Crystal; Symmetry; Case; Functional; Remark; Result
Y2BiO2; I4/mmm, tetragonal; substitutional Ge impurity at the Bi site, substituted fraction x = 1/5; DFT-LDA; -; electronic density of states near the Fermi level (within about 0.4 eV) 0.168 states/eV per atom
CsNpAgS3; Cmcm, orthorhombic; neutral Cs vacancy, 36 atoms per supercell; GGA-PBEsol; -; "electronic density of states near the Fermi level (within about 0.4 eV) 0.992 states/eV per atom; spin polarization ratio near the Fermi energy 99.99 %; total spin magnetic moment of the cell 17 μ_B; highest spin moment of any atom 2.885 μ_B"
Ti6ZnTe2; P-62m, hexagonal; (10-10)-oriented surface, 6.1 Å thick; r2SCAN+rVV10+SOC; -; workfunction 3.7 eV
Ta2Ti3Pt3; Cmmm, orthorhombic; -; vdW-DF3-opt2; doubtful: it includes the strain energy of another functional's geometry; enthalpy of formation -0.6 eV/atom
CaYAgIn; F-43m, cubic; -; HSE; -; electronic density of states near the Fermi level (within about 0.4 eV) 0.407 states/eV per atom
Nb2RhAl3; P63/mmc; (10-10) surface, 13.5 Å film; r²SCAN; -; workfunction 3.9 eV
Pd2Ge; P31m; Ni substituting for Ge (site 1 of 2), 1 in 9; GGA-PBEsol; -; "electronic density of states near the Fermi level (within about 0.4 eV) 0.496 states/eV per atom; spin polarization ratio near the Fermi energy -11.39 %; total spin magnetic moment of the cell 0.862 μ_B; highest spin moment of any atom 0.498 μ_B"
Zr2PdNi3Al2; P3m1, trigonal; substitutional Ga impurity at the Al site (next to 3 Ni and 3 Pd), substituted fraction x = 1/8; r²SCAN; -; substitutional energy 0.2 eV
ordered Ba0.5Sr0.5Mg2Ti2O7; Cm, monoclinic; -; GGA-PBEsol; doubtful; CBM effective mass 1.16 mₑ
BaRu2O8; C2/m, monoclinic; -; HSE; doubtful: it includes the strain energy of another functional's geometry; enthalpy of formation -1.0 eV/atom
ordered SrBiO2Br0.5Cl0.5; Pm, monoclinic; -; r²SCAN; -; CBM effective mass 0.88 mₑ
Rb2Pt3S4; Fmmm, orthorhombic; (110)-oriented surface, 5.5 Å thick; r²SCAN; -; ionization potential 3.4 eV
La2PdAgSb4; P-4m2, tetragonal; substitutional Au impurity at the Pd site, substituted fraction x = 1/4; r2SCAN-L; doubtful: it includes the strain energy of another functional's geometry; substitutional energy 0.2 eV
BaRhO6I; P312, trigonal; (11-20)-oriented surface, 5.2 Å thick; DFT-LDA; -; calculated min. direct gap 0.687 eV
Nb2Si2BiSb; P4mm, tetragonal; -; GGA-PBEsol; -; "electronic density of states near the Fermi level (within about 0.4 eV) 0.263 states/eV per atom; E_mix (ref. NbSiSb and NbSiBi, both P4/nmm) 7.498 meV/atom"
BaAg; -; (010)-cut slab, ~10 Å thick, outermost Ag replaced by Au; GGA-PBEsol; -; electronic density of states near the Fermi level (within about 0.2 eV) 0.695 states/eV per atom